Simulation summary

Cl2CuFRb [I4/mcm, no. 140]; r2SCAN+U; nearest neighbours (Cu–F): 1.94 Å; nearest neighbours (Cu–Cl): 2.25 Å; nearest neighbours (Rb–Cl): 3.30 Å
La2PtRu [P4/mmm, no. 123]; r2SCAN; volume: 23.4 Å³/atom
cuspidine-type Ga2Gd4O9; r2SCAN shifted to the HSE06 gap; onset of direct absorption at 1 per μm: 5.33 eV; computed onset above band gap: 0.11 eV; onset of direct absorption at 10 per μm: 6.11 eV; direct absorption at 589 nm: 0.00 per μm; efficiency of an ideal solar cell 0.5 μm thick by direct absorption: 0.0 %
Fe2Ir6Rh [P-1, no. 2]; r2SCAN; sizes of spin moments (with spin-orbit coupling, Fe): 3.09 μB